First-principles data

[PBEsol] CsLiPbSe2 (C2/m): electron effective mass m* = 0.48 m₀
[PBEsol] Sc6Ir5Pt (Cmmm, orthorhombic): DOS within ~0.4 eV of EF = 0.370 states/eV per atom
[HSE06] TaNb2MoCo8 (Cm), neutral Co vacancy (site 3 of 4), 36-atom cell (remark: doubtful: the cells may be in different spin or electronic states, so their differences needn't come from the stated change): net spin magnetisation per cell = 53.79 Bohr magnetons, highest spin magnetic moment among all atomic sites = 2.258 Bohr magnetons
[rMS-RPBEl] (100) PuOF surface (P4/nmm, tetragonal), film 9.8 angstroms in thickness (remark: doubtful): computed band gap = 0.00 eV
[r2SCAN] Hf3Zr2V3N8 (R3m, rhombohedral), oxygen on the nitrogen site (site 5 of 8), 12.5% O substitution (remark: doubtful): DOS within ~0.4 eV of EF = 0.454 states/eV per atom, spin polarization around the Fermi energy = 14.33 %, net spin magnetisation per cell = 2.43 Bohr magnetons, highest spin magnetic moment among all atomic sites = 1.856 Bohr magnetons
[PBEsol] CaPd4Ga6 (P-6m2, hexagonal), platinum on the palladium site (9-fold site), 1 in every 12 substituted: substitution energy E_sub = -0.30 eV
[PBEsol] (100) InGaS2 surface (P21/m, monoclinic), film 12.7 angstroms in thickness: ionization potential (IP) = 5.06 eV
[PBEsol] HfZr4Zn5 (P4/mmm, tetragonal): DOS within ~0.4 eV of EF = 0.493 states/eV per atom
[PBEsol] HfPtAl (P-62c), Sc substituting for Hf, 1 in 12: substitution energy E_sub = -0.27 eV
[r2SCAN] RuNi4Si10 (C2/m), Pt substituting for Ni (site 2 of 2), 1 in 12: DOS within ~0.4 eV of EF = 0.233 states/eV per atom
[LDA] Ge3SiC4 (Pm), Ga substituting for Si, 1 in 4: DOS within ~0.4 eV of EF = 0.246 states/eV per atom
[HSE03] VPdTe4 (Cm, monoclinic), 2D sheet, 2 monolayers: highest spin magnetic moment among all atomic sites = 1.647 Bohr magnetons
[PBEsol] Ca2CuFeO3S (P4/nmm), (100) surface, 5.6 Å film: surface energy γ = 0.90 J/m^2
[r2SCAN] YbPd2Pt (P4/mmm, tetragonal): formation energy referenced to the Pm-3m phases of YbPt3 and YbPd3 = -11.09 meV atom⁻¹
[LDA] TiS3 (P21/m, monoclinic), yttrium on the titanium site, 1 in every 8 substituted (remark: doubtful: it includes the strain energy of another functional's geometry): substitution energy E_sub = -0.15 eV
[WC] SrPtH4 (Immm), (001) surface, 3.5 Å film (remark: doubtful: it includes the strain energy of another functional's geometry): surface energy γ = 0.32 J/m^2